First-principles data

Crystal, Symmetry, Case, Functional, Remark, Result
interstitial O in amorphous In-Ga oxide (In:Ga = 1:1), -, "at a site where it rests at charge 0 as a peroxide ion, with O bonded to Ga at 1.92 Å, Ga at 2.08 Å, In at 2.56 Å, and O bonded to Ga at 2.07 Å, In at 2.12 Å", r2SCAN meta-GGA, "a learned potential made the glass; not checked against measurements, and a related check on crystals missed; one site in one model", (0/2-) level relative to the valence band maximum 1.22 eV
Na on Sn's site in free-standing monolayer 1T-SnS2, -, -, r²SCAN+rVV10, the same atoms are lower as another defect; such values missed their lab check, (0/-) level relative to the valence band maximum 1.24 eV; (0/-) level's depth below the conduction band minimum 0.71 eV; (0/-1) charge transition level relative to the vacuum level -5.87 eV
O2_Se in free-standing monolayer 1T-SnSe2, -, -, rev-vdW-DF2, the same atoms are lower as another defect; such values missed their lab check, (2+/0) level relative to the valence band maximum -0.21 eV; (2+/0) level's depth below the conduction band minimum 0.92 eV; (+2/0) charge transition level relative to the vacuum level -6.38 eV
wurtzite GaN, P63mc, "interstitial W, net spin 1 μB at charge +3 and 2 μB at charge +2, in a metastable form at charge +3", HISS, this method missed its lab check, (3+/2+) level relative to the valence band maximum 1.61 eV; (3+/2+) level's depth below the conduction band minimum 2.45 eV
monoclinic hafnium oxide, -, "Pd_Hf, most favourable atomic arrangement for each defect charge", r2SCAN meta-GGA, not checked against measurements, "(0/-) level relative to the valence band maximum 1.79 eV; shift per unit pressure of the (0/-1) defect level measured from the valence band edge, ET − EV 30 meV/GPa; pressure coefficient of the depth of the (0/-1) charge transition level below the conduction band edge -25 meV/GPa"
4H-silicon carbide, P6_3mc, "Li_Si, Wyckoff 2a site, 4-fold coordinated by C, mean neighbour distance 1.88 Å", DD-RSH-CAM, a charge may not be stable, (+/0) level relative to the valence band maximum 0.40 eV; (+/0) level's depth below the conduction band minimum 2.94 eV; (0/-) level relative to the valence band maximum 1.28 eV; (0/-) level's depth below the conduction band minimum 2.05 eV; (-/2-) level relative to the valence band maximum 1.67 eV; (-/2-) level's depth below the conduction band minimum 1.66 eV
cubic yttrium oxide, -, "Sn_Y, Wyckoff 8a site, 6-fold coordinated by O, mean neighbour distance 2.28 Å", G0W0@r²SCAN + r²SCAN relaxation energies, the host's gap may be too narrow; not converged with the cell's size; not checked against measurements, (+/-) level relative to the valence band maximum 4.28 eV
β-silicon nitride, P6_3/m, "(O_i–Al_Si) defect complex, most favourable atomic arrangement for each defect charge", HSE06 hybrid DFT, not checked against measurements, "(0/-) level relative to the valence band maximum 0.71 eV; shift per unit pressure of the (0/-1) defect level measured from the valence band edge, ET − EV -1 meV/GPa; pressure coefficient of the depth of the (0/-1) charge transition level below the conduction band edge 15 meV/GPa"